{"formula": "Al(CH3CH(CH2)CH3)2 adsorbed on a (110)-oriented, aluminum-terminated Al3Ti substrate", "xc": "r²SCAN+rVV10//rev-vdW-DF2", "remark": "the same calculation in rev-vdW-DF2 missed its lab check; some starts fell apart, so it may be short-lived", "formation energy (against Al(s), CH4(g) and H2(g)) [eV]": 4.66}
{"formula": "a-InGaZnO4 (cooling rate 3 K/ps)", "case": "O atom (bonded to 1 In and 3 Zn; 3.76 Å from the defect) at interstitial H (charge -1; as a hydroxyl; nearest metals Ga at 2.4 Å, In at 2.5 Å, Zn at 2.6 Å, In at 2.6 Å and Ga at 3.5 Å)", "xc": "HSE06 on r²SCAN geometries", "remark": "such values missed their lab check; a learned potential made the glass; metals trap two of the electrons, and in HSE06 such forms are almost never as stable as charge +1; includes a lasting rearrangement of the glass; the sign means little, as η is near 1", "quadrupole coupling C_Q of ¹⁷O [MHz]": 1.33}
{"formula": "polar o-phase (Pca21) HfO2 (111) film with 2 layers of metal ions and vacuum on both sides", "case": "polarization along c, 1 OH⁻ adsorbed on the positive surface and 1 H⁺ on the negative surface per 45 Å² cell", "xc": "one-shot HSE06 on r²SCAN+rVV10 orbitals and geometries", "remark": "this method missed its lab check; sensitive to the arrangement of H; the k-mesh can miss a band edge", "ionisation energy (from the bulk band edge, polarization's positive face) [eV]": 8.09, "ionisation energy (from the bulk band edge, polarization's negative face) [eV]": 7.32}
{"formula": "erbium- and fluorine-doped TiO2 anatase (1 Er in place of titanium and 1 F in place of oxygen in 8 formula units)", "case": "lowest arrangement found, stress-free, space group Cmm2", "xc": "r²SCAN+rVV10", "remark": "not checked against measurements", "shortest lattice constant [Å]": 3.777, "middle lattice constant [Å]": 3.824, "longest lattice constant [Å]": 9.966, "volume per formula unit [Å³]": 35.98, "largest displacement from an ideal site [Å]": 0.63}
{"formula": "MoOCl4 adsorbed on the Si-terminated Mo3Si(110) surface", "xc": "detailed balance with unit sticking on rev-vdW-DF2", "remark": "this method missed its lab check on binding energies", "log10 of the desorption rate constant in s⁻¹ (200 °C)": -18.2, "log10 of the desorption rate constant in s⁻¹ (300 °C)": -11.9, "log10 of the desorption rate constant in s⁻¹ (400 °C)": -7.5}
{"formula": "wurtzite Al0.67Sc0.33N with In on 2.08% of the cation sites", "case": "stress-free, one quasi-random Al31Sc16InN48 cell, uniform polarization reversal through the layered hexagonal structure", "xc": "r²SCAN+rVV10", "volume per cation site (at the transition state) [Å³]": 22.20, "c/a ratio (at the transition state)": 1.296, "calculated band gap (at the transition state) [eV]": 2.12}
{"formula": "4H-SiC", "case": "substitutional Au impurity at the Si site, Si_h site, net magnetic moment 3 μB when the charge is 0 and 2 μB when it is -1", "xc": "DFT-r2SCAN", "remark": "such values missed their lab check", "relaxation energy (charge 0, from the geometry of charge -1) [eV]": 0.25, "Huang Rhys factor (charge 0, from the geometry of charge -1)": 5.1, "effective phonon energy (charge 0, along the 0/-1 configuration coordinate) [meV]": 36, "relaxation energy (charge -1, from the geometry of charge 0) [eV]": 0.25, "Huang Rhys factor (charge -1, from the geometry of charge 0)": 5.0, "effective phonon energy (charge -1, along the 0/-1 configuration coordinate) [meV]": 37}
{"formula": "adsorbate-free Si(100)-p(2×2) with tilted Si–Si dimers", "case": "etch step SOCl2(g) → Cl (on 1 Si) + SOCl (on 1 Si) (SOCl2 breaking its S-Cl bond), simulation cell of 1.18 nm²", "xc": "r²SCAN+rVV10", "remark": "its k-points omit Γ, so the gap may be too wide", "calculated gap of the thin slab with its surface states (before the step) [eV]": 0.44, "calculated gap of the thin slab with its surface states (with the products adsorbed) [eV]": 0.26}
{"formula": "a free-standing (011) film of 8 cation layers cut from monoclinic (P21/c) ZrO2", "case": "with 3 HF taken up on each face per 38 Å² cell", "xc": "PBEsol on r²SCAN+rVV10 geometries", "remark": "not checked against measurements", "surface energy (mean of both faces, relative to the crystal and free HF at 0 K) [J/m²]": -0.87, "energy relative to the bulk monoclinic (P21/c) phase and free HF at 0 K [meV per cation]": -256.2, "energy change from the bare film (per HF taken up, negative if favorable) [eV]": -1.859}
{"formula": "C diffusion in Rh (bulk)", "xc": "DFT-r2SCAN", "remark": "this method missed its lab check", "energy of the substitutional C above the most stable state of C there [eV]": 1.31, "energy of the interstitial C above the most stable state of C there [eV]": 0.00}
{"formula": "amorphous In-Ga-Zn oxide (In:Ga:Zn = 1:3:2)", "case": "O atom (neighbours Ga at 1.85 Å (which has 4 O), Ga at 1.87 Å (4 O), In at 2.13 Å (5 O)), defect-free, quenched sample 7", "xc": "HSE06 ΔSCF on r²SCAN geometries", "remark": "not checked against measurements; a learned potential made the glass", "core-level O 1s binding-energy shift (relative to its element's mean in the defect-free film) [eV]": 0.38}
{"formula": "α-cristobalite SiO2(101) with 4.9 single silanols per nm²", "case": "C atom (in C9H23HfN2O; bonded to 2 H, N and C; one of 2 alike) of the adsorbed product of the step O-Hf(NEtMe)3* + iPrOH → O-Hf(NEtMe)2(OiPr)* + HNEtMe (earlier: Hf(NEtMe)4 binds at O-H and loses NEtMe as HNEtMe), coverage 0.61 per nm²", "xc": "HSE06 ΔSCF on r²SCAN+rVV10 geometries", "remark": "its lab check passed, but had no case like this; the product may have lower forms", "core-level C 1s binding energy (from the vacuum level of the adsorbate-free surface, calibrated to one measured line) [eV]": 290.62}
{"formula": "cubic BAs", "sg": "F-43m", "case": "substitutional Si impurity at the As site, charge state -1, free-carrier scattering neglected, defect concentration 1 × 10²⁰ cm⁻³", "xc": "r²SCAN + T-matrix and Boltzmann transport", "remark": "this method missed its lab check on dopants that give free carriers", "lattice thermal conductivity at 200 K [W/(m K)]": 351, "lattice thermal conductivity at 400 K [W/(m K)]": 215, "lattice thermal conductivity at 600 K [W/(m K)]": 164}
{"formula": "*WOF4 + *Si → *WOF3 + *SiF on W(110)", "xc": "r²SCAN+rVV10//rev-vdW-DF2", "remark": "this method puts whole depositions too far uphill", "reaction energy (each species adsorbed separately) [eV]": -1.10}
{"formula": "Lu/Nb co-substituted HfO2 (monoclinic, P21/c) with cation fractions of 3.12% and 3.12%, respectively", "case": "no applied stress, one SQS realization with cell contents Hf30LuNbO64", "xc": "DFT (LDA)", "remark": "not checked against measurements", "calculated band gap (counting any defect levels) [eV]": 3.05}
{"formula": "substoichiometric polar Pca2_1 Hf0.25Zr0.75O2 with uncompensated oxygen vacancies occupying 1.56% of the O sublattice", "case": "no applied stress, one SQS realization with cell contents Zr24Hf8O63", "xc": "DFT (LDA)", "remark": "not checked against measurements", "mean static permittivity (at fixed strain)": 23.7, "mean optical permittivity": 5.68, "static permittivity along the long axis a (at fixed strain)": 20.9, "static permittivity along b (at fixed strain)": 25.8, "static permittivity along the polar axis c (at fixed strain)": 24.3}